DFT results

## orthorhombic Mn₂CoSn (Imm2, No. 44), (100) surface
DFT-r2SCAN results
surface energy: 1.30 J/m2

## tetragonal Sc₄Pd₃Cu (P4/mmm, No. 123), (103) surface
DFT-r2SCAN results
remark: perhaps lowered by a distortion
surface energy: 1.44 J/m2

## cubic Ti₃NbN₄ (Pm3̄m, No. 221), (100) surface
DFT-r2SCAN results
surface energy: 1.49 J/m2

## tetragonal tantalum arsenide (I4₁md, No. 109), (103) surface
DFT-r2SCAN results
surface energy: 1.86 J/m2

## monoclinic Sc₂Ti₃Ge₄ (P2₁/c, No. 14), (001) surface
DFT-r2SCAN results
surface energy: 1.67 J/m2

## Sr4Cu2O7 (P21/c), (10-3) surface
DFT-r2SCAN results
surface energy: 0.97 J/m2

## rhombohedral gadolinium chromium borate (R32, No. 155), (011̄2) surface
r2SCAN+U results
surface energy: 1.43 J/m2

## C14 MoFe₂, (112̄2) surface
DFT-r2SCAN results
surface energy: 2.65 J/m2

## rhombohedral molybdenum triboride (R3̄m, No. 166), (101̄1) surface
DFT-r2SCAN results
surface energy: 2.77 J/m2

## trigonal MgNi₂Sn₂ (P3̄m1, No. 164), (112̄0) surface, non-spin-polarized
DFT-r2SCAN results
surface energy: 0.90 J/m2

## tetragonal MgGa₂Te₄ (I4̄, No. 82), (101) surface
DFT-r2SCAN results
surface energy: 0.43 J/m2

## trigonal barium metatantalate (P3̄1m, No. 162), (112̄2) surface
DFT-r2SCAN results
surface energy: 0.72 J/m2

## BaSn3 (P63/mmc), (10-11) surface
DFT-r2SCAN results
surface energy: 0.35 J/m2

## orthorhombic phosphorus sesquisulfide (Pnma, No. 62), (111) surface
r2SCAN+rVV10 results
surface energy: 0.15 J/m2

## trigonal Lu₂O₂(CN₂) (P3̄m1, No. 164), (0001) surface
DFT-r2SCAN results
surface energy: 1.03 J/m2

## orthorhombic LiSc₄Ge₄ (Pnma, No. 62), (021) surface
DFT-r2SCAN results
surface energy: 1.27 J/m2